Simulation summary

At the r2SCAN meta-GGA level, Ti3N2 (Pnma) shows a net magnetic moment μ of 0.00 Bohr magnetons per atom. At the r2SCAN meta-GGA level, Ga3Co2 (P-3m1) (remark: the magnetic order is undecided) shows a net magnetic moment μ of 0.26 Bohr magnetons per atom. According to r2SCAN meta-GGA, CrNdS3 (Pnma) (remark: 4f moments left out) has a net magnetic moment μ of 0.00 Bohr magnetons per atom. According to r2SCAN meta-GGA, Hf2B2C (P6_3/mmc) has a net magnetic moment μ of 0.00 Bohr magnetons per atom. At the r²SCAN+rVV10 level, Si3As4 (I-42m) shows a net magnetic moment μ of 0.00 Bohr magnetons per atom. At the r2SCAN meta-GGA level, AlZnKS3 (Cc) shows a net magnetic moment μ of 0.00 Bohr magnetons per atom. According to optB86b-vdW, Al3GaZn2 (P6_3/mmc) has a net magnetic moment μ of 0.00 Bohr magnetons per atom. According to r2SCAN meta-GGA, InLaCaLi4Te2 (P4/nmm) (remark: the magnetic order is undecided) has a net magnetic moment μ of 0.06 Bohr magnetons per atom.